When ordered Ge<sub>0.5</sub>Si<sub>0.5</sub>C (P-6m2, No. 187) (under an applied pressure of 6 GPa) is calculated with GFN1-xTB (tight binding), the volume is 14.8 Å³ per atom. When Cr2Mn2C (P4/mmm) is calculated with PET-OMat-S (machine-learned potential), the elastic constant C44 is 99.02 GPa, the Poisson's ratio (Hill average) is 0.219, the longitudinal speed of sound in a polycrystal is 7.122 km/s, the transverse speed of sound in a polycrystal is 4.272 km/s and the elastic Debye temperature is 639.6 K. When Fe<sub>2</sub>PtNi (P4mm, No. 99) (+3% [001] uniaxial strain) is calculated with PBEsol (remark: doubtful), the energy relative to the unstrained cell is 6.609 meV/atom. We ran PBE+D3(BJ) on InGaS2 (P-6m2) and found that its density is 4.348 g/cm³, its mean distance to the nearest neighbour is 2.441 Å, its lattice constant a is 3.729 Å, its lattice constant c is 15.78 Å and its mean distance from the S site to its 3 nearest neighbours is 2.441 Å. We ran non-SCC DFTB (tight binding) on 4H-SiC (P63mc) (+2.4% biaxial strain in the (0001) plane, other dimensions held) and found that its energy relative to the unstrained cell is 17.41 meV/atom and its mean in-plane stress, positive in tension is 9.738 GPa. When a two-dimensional crystal of vanadium(IV) sulfide is calculated with PBEsol, the density of states within about 0.2 eV of the Fermi level is 0.697 states/eV per atom, the spin polarisation near the Fermi level is -1.35 % and the largest spin moment on one atom is 0.230 μB. We ran PET-MAD-S 1.6 (machine-learned potential) on Mg3ZnO4 (Pm-3m) (-0.8% biaxial strain in the (001) plane) and found that its energy relative to the unstrained cell is 1.212 meV/atom and its mean in-plane stress, positive in tension is -2.654 GPa. When Pb<sub>2</sub>ZrSnO<sub>6</sub> (R3m, No. 160) (under an applied pressure of 2.5 GPa) is calculated with PET-OMAD-S (machine-learned potential), the volume is 13.8 Å³ per atom. We ran Tersoff (force field) on ordered Ge<sub>0.375</sub>Si<sub>0.625</sub> (Amm2, No. 38) (ε<sub>biax</sub> = +1% in the (100) plane) and found that its lowest optical phonon at the zone centre (negative if imaginary) is 124.3 cm⁻¹. We ran PBEsol on Sn<sub>2</sub>CSi (P3m1, No. 156) (-1.2% [0001] uniaxial strain) and found that its density of states within about 0.2 eV of the Fermi level is 0.166 states/eV per atom, its mean Fermi velocity is 3.626 10⁵ m/s, its energy relative to the unstrained cell is 1.568 meV/atom and its uniaxial stress, positive in tension is -1.972 GPa. When RuNbO<sub>4</sub> (P2<sub>1</sub>/c, No. 14) is calculated with SevenNet-0 (machine-learned potential), the bulk modulus is 234 GPa. We ran PBE on Cu<sub>6</sub>In<sub>3</sub>Al<sub>2</sub>GaO<sub>12</sub> (P-31m, No. 162) (ε<sub>biax</sub> = +1% in the (0001) plane) (remark: doubtful) and found that its strain normal to the (0001) plane is -0.501 %.